Simulation summary

When the lithium lanthanum iron oxide LiLa₂FeO₆ (space group Pmna, No. 53) is calculated with r2SCAN+U, the formation energy per atom is -2.65 eV per atom.